We ran harmonic transition-state theory on optB88-vdW//rev-vdW-DF2 on the reaction Ru(chd)(CO)* → Ru(CO)* + chd* on Ru(10-11) (chd: 1,3-cyclohexadiene) (remark: the same calculation in rev-vdW-DF2 missed its lab check on barriers; close to its periodic image, so may depend on the cell's size; the barrier may be too low, as DFT didn't follow the whole path; DFT didn't follow the whole path) and found that its log₁₀ of the forward rate constant k_f (s⁻¹) at 200 °C is -0.2, its log₁₀ of the forward rate constant k_f (s⁻¹) at 300 °C is 2.1, its log₁₀ of the forward rate constant k_f (s⁻¹) at 400 °C is 3.7 and its base-10 logarithm of the per-site reverse rate constant in s⁻¹ at 300 °C and unit coverages is 2.8.

When the gas-phase ion-pair formation e⁻ + MoMeCl4 → MoCl4⁻ + CH3⁺ + e⁻ is calculated with B2GP-PLYP-D3(BJ)//ωB97X-D3(BJ) (remark: not checked against measurements), the reaction threshold energy from thermochemistry at 0 K is 8.19 eV.

When antipolar orthorhombic Pbca Hf0.25Zr0.75O2 (no applied stress, one SQS realization with cell contents Zr24Hf8O64) is calculated with DFT (LDA) (remark: not checked against measurements), the relative energy with respect to the ferroelectric Pca2_1 phase is -14.5 meV per formula unit.

We ran RPBE ΔSCF on r2SCAN+rVV10 geometries on a Cl atom (in AlCl2; bonded to Al) of reacted AlCl3 (split into AlCl2 (on Ru) and Cl (on Al and Ru)) on bare RuAl(110) (coverage 1.00 per nm²) (remark: not checked against measurements; other products may be lower) and found that its Cl 2p3/2 binding energy shift relative to Cl bonded to Al in gas-phase AlCl3 (work function of the adsorbate-free surface added) is -3.28 eV.